First-principles data

In the lab, CdF2 (fluorite, Fm-3m) shows an electron affinity of 4 eV (single crystal, photoemission yield).
Task: estimate the HSE06@PBE result for the fluorite cadmium(II) fluoride(1 1 1) surface in Fm-3m (19.0 Å thick film).
Answer: EA 4.94 eV

Task: estimate the DFT (PBEsol) result for the SnSi3(0 1 0) surface in Fmm2 (slab thickness 9.6 Å, H-passivated).
Answer: EA 3.81 eV

Task: estimate the DFT-LDA result for the 4H-silicon carbide(10-10) surface in P63mc (slab thickness 5.3 Å, H-passivated).
Answer: EA 1.87 eV

Q: What does DFT-LDA give for a 2D sheet of GaSbSe2Te in R3m (1 layer thick) (remark: doubtful)?
A: The EA is 5.45 eV.

Task: estimate the DFT-LDA result for a 2D sheet of antimony sulfide (Sb2S3) in R-3m (1 layer thick).
Answer: EA 5.41 eV

Q: What does DFT (PBEsol) give for the (1 1 0) surface plane of carbon (C) in Fd-3m (slab thickness 18.9 Å, H-passivated)?
A: The EA is 0.96 eV.

Q: What does DFT (PBE) give for the Ca2PI(11-20) surface in R-3m (12.9 Å thick film)?
A: The EA is 2.38 eV.

Q: What does DFT (PBE) give for a sheet of W2MoS4Se2 in Cm (2 layers) (remark: doubtful)?
A: The EA is 3.82 eV.

Q: What does r2SCAN meta-GGA give for the ilmenite sodium niobium oxide(10-11) surface (17.9 Å thick film)?
A: The EA is 2.57 eV.

Q: What does WC give for a 2D sheet of antimony triiodide (SbI3)?
A: The EA is 4.09 eV.

Task: estimate the PBE+D3(BJ) result for the AlGaInP3(11-20) surface in P3m1 (7.9 Å thick film).
Answer: EA 4.12 eV

Q: What does r2SCAN+D3(BJ) give for a sheet of HfSSe in P2/m (1 layer)?
A: The EA is 5.09 eV.

Task: estimate the HSEsol result for the (11-20) surface of RbSbF6 in R-3 (7.7 Å film).
Answer: EA 3.79 eV

Q: What does PBE+U give for the (110) surface of Cu4OS in P-43m (6.4 Å film)?
A: The EA is 4.36 eV.

Task: estimate the DFT (PBE) result for the Al3Ga2As5(1 0 0) surface in Imm2 (6.1 Å thick film).
Answer: EA 4.88 eV

Q: What does r2SCAN meta-GGA give for the GeSi3(11-20) surface in R3m (slab thickness 9.7 Å, H-passivated)?
A: The EA is 3.51 eV.